First-principles data

At the r²SCAN level, Ti4SiN3 (P63/mmc) shows a bulk modulus of 232 GPa. According to r²SCAN, CaRu2Al9 (P6/mmm) has a bulk modulus of 91 GPa. At the r²SCAN+rVV10 level, LaBiSb2 (P4/mmm, No. 123) shows a bulk modulus of 61 GPa. According to r²SCAN, La4GaSn3 (Pmm2, No. 25) has a bulk modulus of 58 GPa.